Computed values

r2SCAN+rVV10 predicts that a 6-atom Zn cluster on α-cristobalite SiO2(101) with 4.9 single silanols per nm² (lowest flat-lying form) (remark: the flat form isn't level) has a minimum Zn–Zn distance within the cluster of 2.52 angstrom, a distance to the nearest surface O atom of 2.70 angstrom, a sum of the Bader charges of the cluster atoms of 0.18 e, a Hirshfeld-partitioned net spin moment on the supported cluster of 0.0 μB and a cluster–support adhesion energy, E_adh (gas-phase cluster fixed in the adsorbed geometry as reference, positive for binding) of 0.99 eV.
r2SCAN+rVV10 gives Zn3/MoS2 monolayer, freestanding, with 1 in 16 top S atoms vacant (lowest flat-lying form) (remark: the flat form isn't level) a minimum Zn–Zn distance within the cluster of 2.36 angstrom, a distance to the nearest surface S atom of 2.35 angstrom, a sum of the Bader charges of the cluster atoms of 1.19 e, a Hirshfeld-partitioned net spin moment on the supported cluster of 0.0 μB and a cluster–support adhesion energy, E_adh (gas-phase cluster fixed in the adsorbed geometry as reference, positive for binding) of 1.94 eV.
r2SCAN+rVV10 gives Zn_2/O-TiN(111) (full O layer on the next N sites) (lowest flat-lying form) (remark: an idealized termination) a minimum Zn–Zn distance within the cluster of 2.36 angstrom, a distance to the nearest surface O atom of 1.99 angstrom, a sum of the Bader charges of the cluster atoms of 1.42 e, a Hirshfeld-partitioned net spin moment on the supported cluster of 0.0 μB and a cluster–support adhesion energy, E_adh (gas-phase cluster fixed in the adsorbed geometry as reference, positive for binding) of 1.65 eV.
PBEsol predicts that a 4-atom Zn cluster on bare RuAl(110) (lowest flat-lying form) has a minimum Zn–Zn distance within the cluster of 2.58 angstrom, a distance to the nearest surface Ru atom of 2.44 angstrom, a sum of the Bader charges of the cluster atoms of 0.19 e, a Hirshfeld-partitioned net spin moment on the supported cluster of 0.0 μB and a cluster–support adhesion energy, E_adh (gas-phase cluster fixed in the adsorbed geometry as reference, positive for binding) of 7.56 eV.
r2SCAN+rVV10 gives Zn_5 on Si(111):CH3, one CH3 per outermost Si atom (lowest heaped or upright form) a minimum Zn–Zn distance within the cluster of 2.56 angstrom, a distance to the nearest surface H atom of 2.98 angstrom, a sum of the Bader charges of the cluster atoms of 0.06 e, a Hirshfeld-partitioned net spin moment on the supported cluster of 0.0 μB and a cluster–support adhesion energy, E_adh (gas-phase cluster fixed in the adsorbed geometry as reference, positive for binding) of 0.45 eV.